Q: What does MACE-MPA-0 (machine-learned potential) give for AgCuHgS4Sn [I-4] (+0.5% biaxial strain in the (100) plane)?
A: The frequency of the lowest Γ-point optical mode (negative values denote imaginary frequencies) is 35.32 cm-1.

Q: What does rev-vdW-DF2 give for tetraarsenic triselenide [R-3m] (at 3 GPa)?
A: The frequency of the lowest Γ-point optical mode (negative values denote imaginary frequencies) is 48.60 cm-1.

Task: estimate the DFT-r2SCAN result for Ba2CuGe6Ni [Amm2] (at 4 GPa).
Answer: frequency of the lowest Γ-point optical mode (negative values denote imaginary frequencies) 84.88 cm-1

Task: estimate the DFT-HSE06 result for TaNb4N5 [P-6m2].
Answer: frequency of the lowest Γ-point optical mode (negative values denote imaginary frequencies) 105.6 cm-1

Q: What does DFT (LDA) give for TePBr [P3m1]?
A: The frequency of the lowest Γ-point optical mode (negative values denote imaginary frequencies) is 92.19 cm-1.

Q: What does DFT-r2SCAN give for ordered Sn0.5Si0.5Se2 [I-4]?
A: The frequency of the lowest Γ-point optical mode (negative values denote imaginary frequencies) is 56.89 cm-1, the lattice thermal conductivity (κxx + κyy + κzz)/3 at 300 K is 2.986 W/m·K, the in-plane (⊥ c) lattice thermal conductivity at 300 K is 2.612 W/m·K and the Tr(κL)/3 at 300 K with zero isotopic mass variance is 3.055 W/m·K.

Task: estimate the DFT-r2SCAN result for Br6CaLaNa [P3] (on the lattice of NaSrLaBr6).
Answer: frequency of the lowest Γ-point optical mode (negative values denote imaginary frequencies) 50.95 cm-1, ε∞ (isotropic average) 3.729, long-wavelength index of refraction (isotropic average) 1.931 and linear birefringence (e-ray index minus o-ray index) 0.042

Task: estimate the rVV10 result for S4VY [P-1] (at 3 GPa).
Answer: frequency of the lowest Γ-point optical mode (negative values denote imaginary frequencies) 82.84 cm-1

Q: What does DFT-r2SCAN give for La2BiO2 [I4/mmm] (+1.6% biaxial strain in the (001) plane, other dimensions held)?
A: The frequency of the lowest Γ-point optical mode (negative values denote imaginary frequencies) is 53.15 cm-1.

Q: What does MACE-MPA-0 (machine-learned potential) give for CoMgSb [F-43m]?
A: The frequency of the lowest Γ-point optical mode (negative values denote imaginary frequencies) is 157.3 cm-1.

Q: What does r²SCAN+D3(BJ) give for At2Br [C2]?
A: The frequency of the lowest Γ-point optical mode (negative values denote imaginary frequencies) is 16.88 cm-1.

Task: estimate the PET-OMat-S (machine-learned potential) result for In3Pd2 [P-3m1].
Answer: frequency of the lowest Γ-point optical mode (negative values denote imaginary frequencies) 76.53 cm-1

Q: What does DFT-r2SCAN give for Ag2Cl6SnSr [R3]?
A: The frequency of the lowest Γ-point optical mode (negative values denote imaginary frequencies) is 44.01 cm-1, the ε∞ (isotropic average) is 3.594, the long-wavelength index of refraction (isotropic average) is 1.896 and the linear birefringence (e-ray index minus o-ray index) is -0.040.

Task: estimate the PET-OMAD-S (machine-learned potential) result for Cd3SnSeTe3 [R3m] (on the lattice of Cd3ZnSeTe3).
Answer: frequency of the lowest Γ-point optical mode (negative values denote imaginary frequencies) -29.26 cm-1

Task: estimate the DFT-r2SCAN result for magnesium hexafluorogermanate [Fm-3m].
Answer: frequency of the lowest Γ-point optical mode (negative values denote imaginary frequencies) -59.88 cm-1, ε∞ (isotropic average) 1.877, long-wavelength index of refraction (isotropic average) 1.370 and linear birefringence (e-ray index minus o-ray index) 0.000

Q: What does DFT-HSE06 give for CrHf2V3 [R-3m]?
A: The frequency of the lowest Γ-point optical mode (negative values denote imaginary frequencies) is 143.7 cm-1.

Task: estimate the optB88-vdW result for ordered Sn0.5Ge0.5Se2 [C2/m] (+1.5% biaxial strain in the (100) plane, other dimensions held).
Answer: frequency of the lowest Γ-point optical mode (negative values denote imaginary frequencies) 57.90 cm-1

Q: What does MACE-MPA-0 (machine-learned potential) give for MoVSi [P4/nmm]?
A: The frequency of the lowest Γ-point optical mode (negative values denote imaginary frequencies) is 115.1 cm-1.

Q: What does DFT-PBEsol give for B2BaRh3 [P6/mmm] (+1% biaxial strain in the (0001) plane)?
A: The frequency of the lowest Γ-point optical mode (negative values denote imaginary frequencies) is 81.46 cm-1.

Task: estimate the DFT-PBEsol result for AlC2SbZr4 [P-6m2].
Answer: frequency of the lowest Γ-point optical mode (negative values denote imaginary frequencies) 72.50 cm-1, phonon-induced electrical resistivity parallel to the basal plane at 300 K 20.73 μΩ-cm, 300 K lattice-scattering resistivity along c 102.4 μΩ-cm, electron-phonon coupling constant λ 0.370 and 300 K electron mean free path 7.102 nm

Q: What does DFT (LDA) give for GeNiTi half-Heusler?
A: The frequency of the lowest Γ-point optical mode (negative values denote imaginary frequencies) is 253.8 cm-1.

Q: What does DFT-PBEsol give for yttrium oxytelluride [I4/mmm]?
A: The frequency of the lowest Γ-point optical mode (negative values denote imaginary frequencies) is 72.32 cm-1, the lattice thermal conductivity (κxx + κyy + κzz)/3 at 300 K is 4.861 W/m·K, the in-plane (⊥ c) lattice thermal conductivity at 300 K is 6.224 W/m·K and the Tr(κL)/3 at 300 K with zero isotopic mass variance is 4.888 W/m·K.

Q: What does DFT-HSE06 give for MgPt2ScY [I-4m2] (+1.5% biaxial strain in the (001) plane)?
A: The frequency of the lowest Γ-point optical mode (negative values denote imaginary frequencies) is 49.61 cm-1.

Task: estimate the SevenNet-l3i5 (machine-learned potential) result for Al2GaN2P [P3m1].
Answer: frequency of the lowest Γ-point optical mode (negative values denote imaginary frequencies) 88.35 cm-1

Task: estimate the DFT-PBEsol result for Ni7Cu [Fm-3m] (on the lattice of Pd7Cu).
Answer: frequency of the lowest Γ-point optical mode (negative values denote imaginary frequencies) 71.88 cm-1

Task: estimate the LDA+SOC result for CaHMgSb [P4/nmm] (on the lattice of CaMgBiH).
Answer: frequency of the lowest Γ-point optical mode (negative values denote imaginary frequencies) 87.29 cm-1

Q: What does DFT-HSE06 give for AgCdCuSe4Si [I-4]?
A: The frequency of the lowest Γ-point optical mode (negative values denote imaginary frequencies) is 40.12 cm-1.

Task: estimate the rVV10 result for Ti2HgCl4 [C2/m] (at 1.5 GPa).
Answer: frequency of the lowest Γ-point optical mode (negative values denote imaginary frequencies) 15.92 cm-1

Q: What does PET-MAD-S 1.6 (machine-learned potential) give for Ba4Mg2Sb3As [Cm]?
A: The frequency of the lowest Γ-point optical mode (negative values denote imaginary frequencies) is 50.26 cm-1.

Task: estimate the PET-MAD-S 1.6 (machine-learned potential) result for Ag2CuPt3 [P-3m1] (+1% uniaxial strain along [11-20]).
Answer: frequency of the lowest Γ-point optical mode (negative values denote imaginary frequencies) 28.89 cm-1

Q: What does DFT-PBEsol give for CuMoZr2 [P4/mmm]?
A: The frequency of the lowest Γ-point optical mode (negative values denote imaginary frequencies) is 100.3 cm-1.

Q: What does rVV10 give for Se4WZr [P2/m] (on the lattice of ZrTiSe4)?
A: The frequency of the lowest Γ-point optical mode (negative values denote imaginary frequencies) is 40.96 cm-1.